Calculated properties

| compound | symmetry | system | theory | remark | result |
|---|---|---|---|---|---|
| Ba2CrNbO6 | Fm-3m | +1.6% [111] uniaxial strain | DD-r2SCANH | not the ground state | largest atomic spin magnetic moment 2.821 μB |
| Y3CoZn2 | P4/mmm | - | r2SCAN | - | cell volume per atom 22 Å³/atom |